{"compound": "β-Si3N4(0001) with 6.0 NH2 and 6.0 NH per nm²", "system": "band of the rock of NH2 bonded to Si (2 modes per cell) at the reacting site after the step N-H* + Mo(NtBu)2(NMe2)2 → N-Mo(NtBu)2(NMe2)* + HNMe2, 1.5 nm² cell", "method": "r²SCAN+rVV10", "remark": "such values missed their lab check in r2SCAN+rVV10; the product may have lower forms", "harmonic wavenumber of the band's lowest mode [cm-1]": 899, "harmonic wavenumber of the band's highest mode [cm-1]": 923}
{"compound": "Br on NbSi2(10-12), Si-terminated and precovered with 15.6 Si adatoms/nm²", "system": "surface cell area 1.53 nm²", "method": "rev-vdW-DF2", "remark": "the surface itself rearranges; the layer rearranges into a lower form than its reference; an adsorbed state may be short-lived; the layer has a lower arrangement that the search missed; the layer is metastable", "net Bader charge on the adsorbate [e]": -0.65, "work function change on adsorption [eV]": 0.04, "highest harmonic wavenumber of the adsorbate [cm-1]": 188}
{"compound": "borophosphosilicate glass (BPSG) with 3 B and 2 P atoms per 14 Si atoms (Si28B6P4O75 cell)", "system": "reaction B-O + CH3OH → B-OCH3 + H-O of one molecule with one B-O bond, in the pre-reaction complex at a representative 1.35 Å B–O bond, attacked B coordinated by 3 O, leaving O by 1 B and 1 Si at 149° to the bond", "method": "r²SCAN+rVV10", "remark": "the glass is a bond-switching model", "Bader charge of the attacked B [e]": 2.46, "Bader charge of the leaving O [e]": -1.64, "Bader charge of the molecule's O [e]": -1.27, "Bader charge of the transferred H [e]": 0.67}
{"compound": "(Mg, Ta)-codoped t-Hf0.5Zr0.5O2 (P42/nmc) with dopants on 3.12% and 6.25% of cation sites, respectively", "system": "σ = 0, single SQS configuration, Zr15Hf14Ta2MgO64", "method": "HSE06", "remark": "not checked against measurements; the tetragonal cell is distorted, and is tetragonal only on average", "mean optical permittivity": 4.57}
{"compound": "HfB2", "space_group": "P6/mmm", "system": "AlB2 prototype, [0001] tensile loading, all other stresses zero", "method": "r2SCAN", "strain energy (at 1% tensile strain) [meV/atom]": 1.3, "strain energy (at 2.5% tensile strain) [meV/atom]": 7.8, "strain energy (at 5% tensile strain) [meV/atom]": 30.2, "strain energy (at 7.5% tensile strain) [meV/atom]": 65.3, "strain energy (at 10% tensile strain) [meV/atom]": 111.5, "strain energy (at 12.5% tensile strain) [meV/atom]": 167.0}
{"compound": "AlP", "space_group": "F-43m", "system": "Mg substituting for Al at the Al core of a 30° Shockley partial, Burgers vector 1/6⟨112⟩, line along ⟨110⟩, glide plane (111), core structure: glide set, with its core atoms paired along the line, one defect per 15.5 Å of line", "method": "r2SCAN", "remark": "not checked against measurements", "transition level above the bulk valence band (0/-1, in the bulk) [eV]": 0.12}
{"compound": "amorphous Ni55W45 with one W atom replaced by Ta", "system": "unweighted average over sites", "method": "RPBE on r²SCAN geometries", "remark": "not checked against measurements; a learned potential made the glass; only 1 site gave a value; sites were chosen for an easy hop of the host's atom", "binding energy to a neighbouring W vacancy (positive if they attract) [eV]": 0.08, "barrier to hop into a neighbouring W vacancy [eV]": 0.61}
{"compound": "amorphous In-Zn oxide (In:Zn = 1:2)", "system": "Zn atom (with a share of the trapped electrons; neighbours O at 1.94, 1.99 and 2.17 Å; nearest metal Zn at 2.44 Å; 1.83 Å from the defect) at an O vacancy holding one H (charge -1; as H on metal; the missing O was bonded to 4 Zn; nearest metals Zn at 1.8 Å, Zn at 1.8 Å, Zn at 2.0 Å, Zn at 2.1 Å and Zn at 2.9 Å)", "method": "LAK on r²SCAN geometries", "remark": "such values missed their lab check; a learned potential made the glass; it may ionize in a larger cell; metals trap two of the electrons, and in HSE06 such forms are almost never as stable as charge +1", "quadrupole coupling C_Q of ⁶⁷Zn [MHz]": -22.7, "field-gradient asymmetry η": 0.78}
{"compound": "the aqueous cleavage of the Si-Br bond of Si(SiH3)3-Br (a cluster model of silicon after a halogen's etch) by HF", "system": "1 further explicit water, etchant at 1 mol/L, associative path", "method": "ωB97M-V/C-PCM//B3LYP-D4", "remark": "this method missed its lab check; no saddle was found, so a constrained structure stands in for it; in ωB97M-V/SMD it lies below a neighboring minimum, so is no barrier from that side", "Gibbs energy of the second transition state relative to the separated reactants (Si-Br breaks, 25 °C) [kJ/mol]": 45.9}
{"compound": "gaseous VO(OMe)", "system": "name: methoxooxovanadium", "method": "binary-encounter-Bethe (BEB) theory on G0W0 levels//ωB97X-D3(BJ)", "remark": "not checked against measurements", "total electron-impact ionization cross section at 70 eV [Å²]": 10.8, "total electron-impact ionization cross section at 100 eV [Å²]": 10.8, "total electron-impact ionization cross section at 200 eV [Å²]": 9.11, "total electron-impact ionization cross section at 500 eV [Å²]": 5.65, "total electron-impact ionization cross section at 1000 eV [Å²]": 3.50}
{"compound": "half-reaction [GeF2(OH)2(H2O)2](aq) + 2 H⁺(aq) + 2 e⁻ ⇌ [GeF2(H2O)](aq) + 3 H2O", "method": "ωB97M-V/SMD//B3LYP-D4 with no outer waters", "remark": "this method missed its lab check; the method's mean absolute error on like measurements is 0.49 V", "standard reduction potential vs SHE [V]": 0.06}
{"compound": "the gas-phase ligand exchange SiHF3 + BH3 → SiH2F2 + BH2F", "method": "transition-state theory with Eckart tunneling on r²SCAN-D4//ωB97X-D3(BJ)", "remark": "not checked against measurements", "log10 of the rate constant in cm³ molecule⁻¹ s⁻¹ (100 °C, high-pressure limit)": -20.1, "log10 of the rate constant in cm³ molecule⁻¹ s⁻¹ (200 °C, high-pressure limit)": -18.6, "log10 of the rate constant in cm³ molecule⁻¹ s⁻¹ (300 °C, high-pressure limit)": -17.6, "log10 of the rate constant in cm³ molecule⁻¹ s⁻¹ (400 °C, high-pressure limit)": -16.9}
{"compound": "amorphous HfO2 bearing 6.7 fluorine atoms per square nanometer", "system": "Cl atom (bonded to Ta, and to Hf of the surface; one of 2 alike) of intact adsorbed TaCl5, adsorbed at an areal density of 0.84/nm²", "method": "r²SCAN on r²SCAN+rVV10 geometries", "remark": "one small patch, and a learned potential made the glass; the surface is metastable, as it has a lower form", "Bader charge of Cl (ground state) [e]": -0.61, "Bader charge of Cl (with the core hole, counting its charge) [e]": 0.05, "adsorbate's gain of Bader electrons with the core hole (which overstates the charge transfer)": 0.13, "range of the initial-state Cl 2p3/2 shifts over the like atoms (highest less lowest) [eV]": 0.15}
{"compound": "ZrHfO4", "space_group": "Pc", "system": "Pt dopant on a Hf site (Pt_Hf), polar orthorhombic phase, Hf and Zr in alternate (001) planes, charge -3, spin 1/2, about C1 symmetry, nucleus: O with 2 Zr at 2.08 to 2.13 Å and 1 Hf at 2.14 Å, 2.71 Å from the atom with the most spin", "method": "HSE06", "remark": "this charge is never the stable one", "net p spin on the atom (in its PAW sphere) [electrons]": 0.004}
{"compound": "the second transition state in the aqueous cleavage of the Mo-O bond of MoO2(OH)-OMoO2OH (a cluster model of MoO3) by HF2⁻", "system": "1 further explicit water, etchant at 1 mol/L, a path on which the metal first binds the new group; at this point: Mo-F forms and H transfer", "method": "ωB97M-V/SMD//B3LYP-D4", "Mo-O Wiberg bond order (bond to the leaving group)": 0.67, "intrinsic atomic orbital charge on the central Mo [e]": 1.93, "intrinsic atomic orbital charge on the leaving O [e]": -0.81, "Mo-F Wiberg bond order (forming bond)": 0.16}
{"compound": "B_Ge at a Ge dangling-bond site backed by three Ge atoms near the Ge(001)/GeO2 interface", "system": "0.8 Å deep in Ge, measured from interface 1", "method": "HSE06", "remark": "one site in one model; this method missed its lab check", "isotropic B-11 hyperfine coupling of the atom with the most spin (charge state -1) [MHz]": 60.7}
{"compound": "alpha-quartz SiO2", "system": "C–Mg defect pair (C_O–Mg_Si), ground-state configuration in each charge state", "method": "r2SCAN", "remark": "the spin is unsure; its two charges lie on unlike sites or axes; not checked against measurements", "transition level above valence band (0/-1) [eV]": 4.34}
{"compound": "Al4Sb3As", "space_group": "P-43m", "system": "P on Al's site, an ordered alloy, with the pure elements as reservoirs", "method": "r²SCAN+rVV10 with HSE06 band edges", "remark": "not checked against measurements", "formation energy with Fermi level in mid gap [eV]": 2.19, "most stable charge with Fermi level in mid gap [e]": 0.00}
{"compound": "one additional H atom incorporated in an amorphous Cu60Zr40 matrix", "system": "one structural model, energetically preferred site, distances to Zr: 2.05, 2.06, 2.13, 2.15 Å", "method": "r2SCAN", "remark": "a learned potential made the glass", "Bader charge of H [e]": -0.76, "rough partial volume of H [Å³]": 1.7, "largest displacement of a host atom (one of Zr) [Å]": 0.05}
{"compound": "atomic N adsorbed on bare TiC(100)", "system": "coverage 0.82 per nm²", "method": "rev-vdW-DF2", "remark": "the same calculation in r2SCAN+rVV10 missed its lab check; a bond of the surface opens", "adsorption energy (negative if bound) [eV]": -5.42, "adsorption energy (against half a free N2 molecule) [eV]": -0.26}
{"compound": "clean (110)-oriented InAs surface", "system": "Cl atom (in Cl3Hf; bonded to Hf; Cl-Hf 2.29 Å) of the adsorbed product of the step HfCl4 → HfCl3* + Cl*, adsorbed at an areal density of 0.64/nm²", "method": "HSE06 ΔSCF on r²SCAN+rVV10 geometries", "remark": "its lab check passed, but had no case like this; the product may have lower forms", "core-level Cl 2p3/2 binding energy (from the vacuum level of the adsorbate-free surface, calibrated to one measured line) [eV]": 204.54}
{"compound": "phosphosilicate glass (PSG) with P:Si = 1:8 (Si32P4O74 model)", "system": "reaction Si-O + H2S → Si-SH + H-O of one molecule with one Si-O bond, at the TS for cleavage of one typical Si–O bond (length 1.62 Å, Si–O–Si angle 141°, Si center bound to 4 O, departing O to 2 Si)", "method": "r²SCAN+rVV10", "remark": "the glass is a bond-switching model; other bonds change too", "imaginary wavenumber with the rest of the glass held still [cm-1]": 621, "distance from the attacked Si to the leaving O [Å]": 1.94, "distance from the attacked Si to the molecule's S [Å]": 2.43, "distance from the molecule's S to the transferred H [Å]": 1.66, "distance from the leaving O to the transferred H [Å]": 1.21}
{"compound": "amorphous In-Ga-Zn oxide (In:Ga:Zn = 1:3:6)", "system": "O atom (bonded to 1 Ga and 2 Zn at 1.84 to 1.98 Å), defect-free, quenched sample 8", "method": "r2SCAN", "remark": "such values missed their lab check; a learned potential made the glass; the sign means little, as η is near 1", "quadrupole coupling C_Q of ¹⁷O [MHz]": -4.45, "field-gradient asymmetry η": 0.93}
{"compound": "the reaction Rh(CH2CHCHCH2)Cp(g) + 15/2 H2(g) → Rh(s) + CH2CHCHCH2(g) + 5 CH4(g)", "method": "optB88-vdW//rev-vdW-DF2", "remark": "this method missed its lab check, putting depositions too far uphill", "electronic reaction energy [eV]": -6.20, "reaction free energy with each gas at 1 bar (200 °C) [eV]": -4.07, "reaction free energy with each gas at 1 bar (300 °C) [eV]": -3.87, "reaction free energy with each gas at 1 bar (400 °C) [eV]": -3.63}
{"compound": "β-PbF2(111) surface", "system": "reaction Pb* + NH3(g) → Pb(NH3)* at a top Pb atom (originally bonded to 7 F), 1.35 nm² surface cell", "method": "rev-vdW-DF2//r²SCAN+rVV10", "remark": "not checked against measurements", "reaction energy of the ligand's uptake [eV]": -0.55}
{"compound": "WN", "space_group": "Pm-3m", "system": "solute Zr atoms, chemical-potential range limited by precipitation of the pure elements or by vacancies forming spontaneously, without other compounds as competing phases", "method": "r2SCAN", "remark": "not checked against measurements; this route is in doubt", "equilibrium activation energy of diffusion as an interstitial, from its most stable site (W-rich) [eV]": 6.35, "equilibrium activation energy of diffusion as an interstitial, from its most stable site (N-rich) [eV]": 7.16}
{"compound": "Ge(100)-(2×1), with one Cl on each dimer atom, after adsorbing 3.1 O per nm²", "system": "1.28 nm² cell", "method": "r²SCAN+rVV10", "remark": "a rebuilt layer, which a real surface needn't reach; from a provisional projection", "mean ICOHP of the intact back bonds to Ge before the modification (surface Ge bonded to 1 O of the added atoms) [eV]": -5.18, "mean ICOHP of the intact back bonds to Ge after the modification (surface Ge bonded to 1 O of the added atoms) [eV]": -5.31}
{"compound": "Pt2Al3", "space_group": "P-3m1", "system": "free-standing 2.99 nm thick (10-10) film, 25 atomic layers, both faces Al-terminated", "method": "RPBE on rescaled r²SCAN geometries", "remark": "this method missed its lab check on elements' work functions", "work function [eV]": 3.84}
{"compound": "polar orthorhombic (Pca21) ZrO2 with Nb on 6.25% of the cation sites and N on 3.12% of the anion sites", "system": "stress-free, one quasi-random Zr30Nb2O62N2 cell, uniform polarization reversal with oxygen crossing the cation planes, through Pbcm", "method": "LDA", "remark": "the same calculation in r2SCAN+rVV10 missed its lab check; real films switch at far lower fields", "intrinsic coercive field from the path's steepest slope (forward) [MV/cm]": 14.6, "intrinsic coercive field from the path's steepest slope (backward) [MV/cm]": 14.4}
{"compound": "migration of copper in the plane of the coincidence interface between Ir(111) and the N-terminated (111) face of TiN", "system": "16:13 supercell match, relative rotation 13.9°, with the strain (0.8% and 0.8%) applied to TiN", "method": "r2SCAN", "remark": "this method missed its lab check; an idealized interface", "segregation energy from its most stable site in bulk Ir (negative if bound) [eV]": -0.92}
{"compound": "(110) surface of zinc blende (F-43m) GaN", "system": "at a water chemical potential of -1.0 eV relative to the isolated molecule at 0 K, lowest termination found", "method": "r²SCAN+rVV10", "remark": "this method missed its lab check", "surface energy [J/m²]": 0.61}
{"compound": "the reaction SiH2I2* → SiHI2* + H* on Co/Si-terminated CoSi(100) precovered with 2.6 acac per nm²", "system": "1.56 nm² cell, acac: acetylacetonate", "method": "harmonic transition-state theory on r²SCAN+rVV10//rev-vdW-DF2", "remark": "the same calculation in rev-vdW-DF2 missed its lab check on clean surfaces' barriers; it may split as it lands; the slab's lower magnetic state isn't used", "log10 of the forward rate constant in s⁻¹ (200 °C)": 11.4, "log10 of the forward rate constant in s⁻¹ (300 °C)": 11.8, "log10 of the forward rate constant in s⁻¹ (400 °C)": 12.0}